First-principles data

crystal, symmetry, system, functional, remark, result
low-cristobalite SiO₂ (101) facet terminated by single silanols at 4.9/nm², -, "C atom (in a molecule with no bond to the surface; bonded to N and 2 C; C-N 1.37 Å, C-C 1.40 to 1.41 Å) of intact adsorbed benzotriazole, coverage 0.61 per nm²", HSE06 ΔSCF on r²SCAN+rVV10 geometries, not checked against measurements, "core-level C 1s binding-energy shift (relative to C bonded to N and 2 C in gaseous benzotriazole, 1.38, 1.40 and 1.41 Å from its heavy neighbours) 0.18 eV"
first reaction intermediate formed when HF breaks the Ga-P bond of Ga(OH)₂(H₂O)-PH₂ (a model cluster for GaP) in water, -, "3 further explicit waters, etchant at 1 mol/L, a path on which the metal first binds the new group; at this point: with the bond whole and a new group other than water on the metal", ωB97M-V/SMD//B3LYP-D4, -, Wiberg bond order (WBO) of the gallium–phosphorus bond to the leaving group 0.96; partial charge on the central Ga from IAO population analysis 1.15 e; IAO charge on the leaving P -0.21 e; Ga-F Wiberg bond order (new bond) 0.56
clean GaSb(110) with adsorbed AlCl₃, -, "coverage 0.63 per nm², intact", rev-vdW-DF2//r²SCAN+rVV10, the same calculation in r2SCAN+rVV10 missed its lab check, adsorption energy referenced to half a gas-phase Al₂Cl₆ molecule -0.97 eV
o-hafnium oxide, "Pca2₁, No. 29", "titanium-for-hafnium substitution, net spin 0 μB at charge 0 and 1 μB at charge -1", HSE06, -, acceptor ionization energy (0/-) 3.72 eV; Ec − ε(0/-) 2.36 eV
"freestanding Hf₀.₅Zr₀.₅O₂ membrane with (100) faces and 6 cation layers, derived from the antipolar orthorhombic Pbca polymorph", -, "indexed on a 10.0 × 5.2 × 5.1 Å cell, Hf and Zr in alternate planes, with 2 H2O taken up on each face per 27 Å² cell", one-shot HSE06 on r²SCAN+rVV10 orbitals and geometries, not checked against measurements; sensitive to the arrangement of H; the k-mesh can miss a band edge, average bulk-based EA of the two surfaces 2.39 eV
amorphous oxide with a metal composition of In:Ga:Zn = 1:2:1, -, "Ga atom (bonded to 4 O at 1.79 to 1.90 Å), defect-free, quenched sample 4", LAK on r²SCAN geometries, such values missed their lab check; a learned potential made the glass, ⁷¹Ga C_Q -16.9 MHz
reaction Mo(N(CH3)2)4* → Mo(CH3NCH2)(N(CH3)2)3* + H* on Mo(110) precovered with 3.4 N(CH3)2 per nm², -, 1.75 nm² cell, harmonic transition-state theory on RPBE//rev-vdW-DF2, "the barrier may be too low, as DFT didn't follow the whole path; may be too fast, as any rise to the separated fragments isn't counted; the reactant is unbound in this method, so this means little", log10 k_fwd (s⁻¹) at 200 °C 11.5; log10 k_fwd (s⁻¹) at 300 °C 11.8; log10 k_fwd (s⁻¹) at 400 °C 12.0
adsorbate-free anatase TiO₂(101), -, "ordered monolayer of the phosphonic acid C12H27O3P (R-PO(OH)2 → RPO3H* + H*, R = dodecyl, H* on a surface anion), 2.58 molecules per nm², 1 per cell", rev-vdW-DF2, this kind of calculation missed its lab check; such changes were mostly too negative, "ΔWF upon coating (vacuum-level offset, band bending not included) -1.36 eV"